With r2SCAN+rVV10, we obtain for a neutral W vacancy (next to 3 S and 3 Se) in W2Mo3S6Se4 (Cm) (30-atom cell) (remark: doubtful: the moment doesn't fit the electron count, so bands are partly filled on this k-mesh) a total spin magnetic moment of the cell of 0.667 μ_B and a max. atomic spin moment ms of 0.192 μ_B.